Calculations on tetragonal ordered Sc₀.₅Al₀.₅N(001) surface [I4₁/amd, #141] (8.4-Å-thick slab) with RPBE yield a calculated E_g^dir of 1.365 eV.

With r2SCAN+D4, we obtain for the (001) surface of Ga2Al2SiO8 [C2/m] (22.4 Å film) a calculated E_g^dir of 2.458 eV.